First-principles data

We ran DFT (r2SCAN) on CaGe2 on AlN(0001) and found that its interfacial energy σ is 1.36 J m⁻².
When a Pd(001)/NaTaO₃(120) stack is calculated with r2SCAN+rVV10, the film–substrate separation is 1.50 Å.
We ran HSE06 + SOC on the Zn₀.₈₇₅Cd₀.₁₂₅Se₀.₃₁₂₅Te₀.₆₈₇₅/In₀.₄₃₇₅Al₀.₄₃₇₅Ga₀.₁₂₅As₀.₃₇₅P₀.₁₂₅Sb₀.₅ heterojunction (substrate: ZnTe(110)) and found that its E_v(Zn₀.₈₇₅Cd₀.₁₂₅Se₀.₃₁₂₅Te₀.₆₈₇₅) - E_v(In₀.₄₃₇₅Al₀.₄₃₇₅Ga₀.₁₂₅As₀.₃₇₅P₀.₁₂₅Sb₀.₅) is -0.412 eV, its calculated bandgap of Zn₀.₈₇₅Cd₀.₁₂₅Se₀.₃₁₂₅Te₀.₆₈₇₅ is 1.566 eV and its calculated bandgap of In₀.₄₃₇₅Al₀.₄₃₇₅Ga₀.₁₂₅As₀.₃₇₅P₀.₁₂₅Sb₀.₅ is 0.987 eV.
When cubic Co₂MnSi(111) grown on TiSi2-type RuAl₂(001) is calculated with r2SCAN+rVV10 (remark: this method failed a lab check: work of separation), the ideal work of separation is 3.13 J m⁻².
We ran r2SCAN+rVV10 with HSE06 band edges on P-AuBr(001) on top of cubic Ag₃PO₄(100) and found that its E_v(AuBr) - E_v(Ag₃PO₄) is 0.07 eV and its E_c(AuBr) - E_c(Ag₃PO₄) is 0.81 eV.
When rhombohedral SrCN₂(011̄2) grown on trigonal CaMg₂Sb₂(0001) is calculated with r2SCAN+rVV10, the ideal work of separation is 0.86 J m⁻², the d_min (film–substrate) is 2.13 Å and the interface dipole Δ is -1.81 eV.
We ran r2SCAN+rVV10 with HSE06 band edges on orthorhombic La₂TiO₅(001) on top of tetragonal ZnGeP₂(110) and found that its E_v(La₂TiO₅) - E_v(ZnGeP₂) is -2.75 eV and its E_c(La₂TiO₅) - E_c(ZnGeP₂) is 0.47 eV.
We ran r2SCAN+rVV10 with HSE06 band edges on Cmce BaSiN2(010) on F-43m GaN(110) and found that its E_v(BaSiN₂) - E_v(GaN) is 0.02 eV and its E_c(BaSiN₂) - E_c(GaN) is 1.16 eV.